DFT results

PET-MAD (a learned potential) predicts that O hopping along Si³⁺-Si³⁺-SiH2(for O) at a Si(110)/SiO2 interface, model H (entry 10: Si-Si 2.32 Å, Si-O-Si 122°) has a site energy difference (final site minus initial site) of 0.550 eV and an Em of 4.64 eV. HSE gives O hopping along Si⁰-Ge(for Si²⁺)-CH2(for O) at a Si(001)/SiO2 interface, model A (entry 10: Si-Si 2.37 Å, Si-O-Si 138°) a site energy difference (final site minus initial site) of 1.36 eV and an Em of 2.87 eV. PET-MAD (a learned potential) predicts that B hopping along Si²⁺-N(for O)-Si⁴⁺ at a Si(001)/SiO2 interface, model A (across 22: Si-O-Si 148°) at +5.0% strain has a site energy difference (final site minus initial site) of 0.097 eV and an Em of 1.61 eV. r²SCAN (VASP, relaxed, arrangements: 3, test path: True) predicts that O migration along the Si⁰–Si²⁺–O path at the Si(001)/SiO2 interface under +4.0% strain (model B, entry 31, Si–Si bond length 2.34 Å, Si–O–Si bond angle 143°) has a site energy difference (final site minus initial site) of 5.06 eV and an Em of 5.21 eV. PET-MAD (a learned potential) gives Al migration along the Si⁰-Si³⁺-O path at a rough Si(001)/SiO2 interface (entry 6, Si-Si bond length 2.26 Å, Si-O-Si angle 129°) in the +2 charge state a site energy difference (final site minus initial site) of -0.111 eV and an Em of 0.26 eV. PET-MAD (a learned potential) predicts that B hopping along Si⁰-Ge(for Si¹⁺)-O at a Si(110)/SiO2 interface, model A (entry 55: Si-Si 2.30 Å, Si-O-Si 148°) has a site energy difference (final site minus initial site) of -1.02 eV and an Em of 0.949 eV. PET-MAD (a learned potential) gives S migration along the Ge(Si¹⁺ site)–Te(O site)–Ge(Si⁴⁺ site) path at the Si(111)/SiO2 interface (model C, across 30, Si–O–Si angle 144°) a site energy difference (final site minus initial site) of 0.490 eV and an Em of 1.33 eV. PET-MAD (a learned potential) predicts that C hopping along NH(for O)-Si⁴⁺-NH(for O) at a Si(001)/SiO2 interface, model A (around 4: Si-O-Si 126° and 162°) at -2.5% strain has a site energy difference (final site minus initial site) of -0.306 eV and an Em of 3.48 eV.